Calculations on the reaction Hf(NMe2)4 → HfC8H24N4(H)* (in which the surface's O-H bond parts, with what it took from the surface in brackets; Hf(NMe2)4 = tetrakis(dimethylamido)hafnium) at a full inhibitor layer of isopropanol (bound by iPrOH + OH* → C3H7O* + H2O; 5.0 per nm²) on amorphous HfO₂ with 6.7×10¹⁴ OH/cm² (lateral cell area 1.19 nm², under 10 Pa of gas) with transition-state theory on optB88-vdW//r2SCAN+rVV10 (remark: not checked against measurements; a product has no bond to the surface, and might desorb; one patch of a glass that a learned potential made; the product can fall back, so it assumes a further step that takes 1 s; with estimated vibrations) yield a lg(r_net / s⁻¹) per site, competing pathways excluded, T = 150 °C of -26.2, a lg(r_net / s⁻¹) per site, competing pathways excluded, T = 250 °C of -25.2 and a lg(r_net / s⁻¹) per site, competing pathways excluded, T = 350 °C of -24.5.